Simulation summary

[r²SCAN] orthorhombic Mo2C, (1 1 0) surface, 11.1-Å-thick slab: mean NN distance = 2.054 Å, slab thickness between the outermost nuclei = 9.812 Å, min. internuclear distance = 1.973 Å